We ran DFT (PBEsol) on NbWMo4 [Cmm2] and found that its polycrystalline longitudinal sound velocity is 6.056 km/s, its polycrystalline shear wave velocity is 3.193 km/s and its ΘD (elastic) is 424.3 K.

When Al7Ni [Fm-3m] is calculated with EAM (force field), the polycrystalline longitudinal sound velocity is 6.592 km/s, the polycrystalline shear wave velocity is 3.390 km/s and the ΘD (elastic) is 449.2 K.

We ran DFT (PBEsol) on TlHIBr [Ima2] and found that its polycrystalline longitudinal sound velocity is 2.033 km/s, its polycrystalline shear wave velocity is 1.071 km/s and its ΘD (elastic) is 115.5 K.

We ran DFT (PBEsol) on GaRuZn [Cmcm] and found that its polycrystalline longitudinal sound velocity is 4.954 km/s, its polycrystalline shear wave velocity is 2.387 km/s and its ΘD (elastic) is 334.1 K.

When ZnCsAs [P4/nmm] is calculated with DFT (PBEsol) (remark: doubtful: two programs disagree under PBEsol), the polycrystalline longitudinal sound velocity is 2.733 km/s.

When GaPdLa [Imm2] is calculated with DFT (PBEsol), the polycrystalline longitudinal sound velocity is 3.763 km/s, the polycrystalline shear wave velocity is 1.699 km/s and the ΘD (elastic) is 206.3 K.

When RuW2Nb2Ta [Cmmm] is calculated with DFT (PBEsol), the polycrystalline longitudinal sound velocity is 5.089 km/s, the polycrystalline shear wave velocity is 2.468 km/s and the ΘD (elastic) is 326.9 K.

We ran PET-MAD-S 1.6 (machine-learned potential) on Cs3KAu4 [Pm-3m] and found that its polycrystalline longitudinal sound velocity is 1.855 km/s, its polycrystalline shear wave velocity is 1.065 km/s and its ΘD (elastic) is 99.69 K.

We ran DFT (PBEsol) on CdCu2SiSTeSe2 [Cm] and found that its polycrystalline longitudinal sound velocity is 4.353 km/s, its polycrystalline shear wave velocity is 2.175 km/s and its ΘD (elastic) is 258.2 K.

When MgZnY4O8 [F-43m] is calculated with DFT (PBEsol), the polycrystalline longitudinal sound velocity is 6.599 km/s, the polycrystalline shear wave velocity is 3.616 km/s and the ΘD (elastic) is 497.0 K.

We ran DFT (PBEsol) on CuYTeS [Cm] and found that its polycrystalline longitudinal sound velocity is 4.435 km/s, its polycrystalline shear wave velocity is 2.333 km/s and its ΘD (elastic) is 272.9 K.

When HfTiIr6 [Fm-3m] is calculated with HSE06 hybrid DFT, the polycrystalline longitudinal sound velocity is 5.497 km/s, the polycrystalline shear wave velocity is 3.222 km/s and the ΘD (elastic) is 434.6 K.

When Ge2SnTe2S2 [Cm] is calculated with DFT (PBEsol), the polycrystalline longitudinal sound velocity is 3.324 km/s, the polycrystalline shear wave velocity is 1.651 km/s and the ΘD (elastic) is 188.8 K.

We ran DFT (PBEsol) on Ta3ZrGe2 [Fmm2] and found that its polycrystalline longitudinal sound velocity is 5.171 km/s, its polycrystalline shear wave velocity is 2.946 km/s and its ΘD (elastic) is 378.3 K.

When Ni4Y2Ge2SbAs [Amm2] is calculated with DFT (PBEsol), the polycrystalline longitudinal sound velocity is 4.892 km/s, the polycrystalline shear wave velocity is 2.385 km/s and the ΘD (elastic) is 313.7 K.

We ran PET-OMAD-S (machine-learned potential) on AuBa2Sb [Fm-3m] and found that its polycrystalline longitudinal sound velocity is 2.805 km/s, its polycrystalline shear wave velocity is 1.526 km/s and its ΘD (elastic) is 157.1 K.

We ran MACE-MPA-0 (machine-learned potential) on CuNiScMg [F-43m] and found that its polycrystalline longitudinal sound velocity is 4.934 km/s, its polycrystalline shear wave velocity is 2.598 km/s and its ΘD (elastic) is 344.6 K.

When In5P4As [Imm2] is calculated with DFT (PBEsol), the polycrystalline longitudinal sound velocity is 4.624 km/s, the polycrystalline shear wave velocity is 2.506 km/s and the ΘD (elastic) is 281.3 K.

We ran HSE06 hybrid DFT on Sr2LiNa3Se4 [Cm] and found that its polycrystalline longitudinal sound velocity is 4.024 km/s, its polycrystalline shear wave velocity is 2.333 km/s and its ΘD (elastic) is 257.3 K.

We ran DFT (PBEsol) on ZnCdRb2F6 [Fm-3m] and found that its polycrystalline longitudinal sound velocity is 4.689 km/s, its polycrystalline shear wave velocity is 2.439 km/s and its ΘD (elastic) is 326.8 K.

When PtCo [Pmma] is calculated with HSE06 hybrid DFT (remark: not the ground state), the polycrystalline longitudinal sound velocity is 4.103 km/s, the polycrystalline shear wave velocity is 1.926 km/s and the ΘD (elastic) is 266.7 K.

When BaSrLaCa3 [I4/mmm] is calculated with HSE06 hybrid DFT, the polycrystalline longitudinal sound velocity is 3.143 km/s, the polycrystalline shear wave velocity is 1.806 km/s and the ΘD (elastic) is 163.9 K.

We ran DFT (PBEsol) on In3Zr6CAs2 [Cm] and found that its polycrystalline longitudinal sound velocity is 4.935 km/s, its polycrystalline shear wave velocity is 2.761 km/s and its ΘD (elastic) is 333.3 K.

We ran DFT (PBEsol) on PbMgCs2Se2S2 [C2] and found that its polycrystalline longitudinal sound velocity is 2.715 km/s, its polycrystalline shear wave velocity is 1.504 km/s and its ΘD (elastic) is 158.8 K.